First-principles data

[HSE06 hybrid DFT] cubic MnFe₂Al [F-43m, #216] (remark: not the ground state): density of states within about 0.2 eV of the Fermi energy = 0.333 states/eV per atom, electron spin polarization in an energy window around EF = -23.91 %, highest spin moment of any atom = 3.696 μ_B